{"compound": "EuCoGa5", "space_group": "P4/mmm", "method": "r²SCAN", "formation energy [eV atom⁻¹]": -0.4}
{"compound": "La3Os2O10", "space_group": "C2/m", "method": "r²SCAN", "formation energy [eV atom⁻¹]": -2.5}
{"compound": "RbK3SnO3", "space_group": "P1", "method": "r²SCAN", "formation energy [eV atom⁻¹]": -1.4}
{"compound": "Bi2PtO4", "space_group": "C2/c", "method": "r²SCAN+rVV10", "formation energy [eV atom⁻¹]": -1.1}